{"compound": "KMoO3", "space_group": "#221", "method": "DFT-r2SCAN", "bulk modulus [GPa]": 209}
{"compound": "Ca3Cu4O8Y", "space_group": "#139", "method": "DFT-r2SCAN", "shear modulus [GPa]": 68, "Young's modulus [GPa]": 176}
{"compound": "(01-12) Sb2SrZn2 surface", "space_group": "#164", "method": "r²SCAN+rVV10", "surface energy [J/m²]": 0.60}
{"compound": "Pt2Ag", "space_group": "P63/mmc", "method": "DFT-r2SCAN", "density [g/cm³]": 17.48, "energy above competing phases [meV/atom]": 35, "cohesive energy [eV/atom]": 4.76, "states at Fermi level [per eV per atom]": 0.86}
{"compound": "Al2(CN2)3", "space_group": "R-3c", "method": "DFT-r2SCAN", "lattice thermal conductivity in its best direction at 300 K by the Boltzmann equation in r2SCAN [W/(m K)]": 18.84, "ratio of the lattice thermal conductivity to the linear expansion at 300 K in r2SCAN [MW/m]": 2.68}
{"compound": "L10 FeNi", "method": "DFT-r2SCAN", "density [g/cm³]": 8.55, "energy above competing phases [meV/atom]": -7, "cohesive energy [eV/atom]": 4.75, "states at Fermi level [per eV per atom]": 0.61, "experiment": "FeNi (tetrataenite, P4/mmm): density = 8.28 g/cm³"}
{"compound": "O4SnZr", "space_group": "#65", "system": "temperature: 300", "method": "Boltzmann equation in PET-MAD, on a structure that the potential relaxed and DFT didn't", "mean lattice thermal conductivity at 300 K by the Boltzmann equation in a learned potential [W/(m K)]": 29.36, "lattice thermal conductivity in its best direction at 300 K by the Boltzmann equation in a learned potential [W/(m K)]": 39.81, "lattice thermal conductivity in its worst direction at 300 K by the Boltzmann equation in a learned potential [W/(m K)]": 23.19, "ratio of the best direction's lattice thermal conductivity to the worst's at 300 K by the Boltzmann equation in a learned potential": 1.72, "mean lattice thermal conductivity with one isotope of each element at 300 K by the Boltzmann equation in a learned potential [W/(m K)]": 30.26, "mean width of the phonons, as a share of their frequency, at 300 K by the Boltzmann equation in a learned potential [%]": 1.25}
{"compound": "Ga4Zr3O12", "space_group": "C2/m", "method": "DFT-HSE06", "calculated band gap [eV]": 4.91}
{"compound": "AlBeP3Sn", "space_group": "#44", "method": "HSE06 with spin-orbit coupling where it matters, at 300 K", "density-of-states mass of the electrons in HSE06 [mₑ]": 0.70}
{"compound": "CuF6Pt", "space_group": "#2", "method": "r²SCAN+U", "remark": "the magnetic order is undecided", "magnetic moment [μB per atom]": 0.12}
{"compound": "HfGeBr6", "space_group": "R3", "system": "gap: HSE06", "method": "the Bethe-Salpeter equation (on r²SCAN's bands)", "binding energy of the lowest singlet exciton by the Bethe-Salpeter equation [eV]": 0.880, "height of the first bright exciton above the lowest singlet [meV]": 0.000, "separation of the lowest singlet from the first that isn't dark [meV]": 0.000, "total oscillator strength of the first bright exciton [per nm³]": 5.05, "best-polarised oscillator strength of the first bright exciton [per nm³]": 7.6, "height of the lowest singlet exciton above the lowest triplet [meV]": 210.2}
{"compound": "(11-20) Mg5Se7Zn2 surface", "space_group": "#156", "method": "r²SCAN+rVV10", "ionization energy [eV]": 4.85}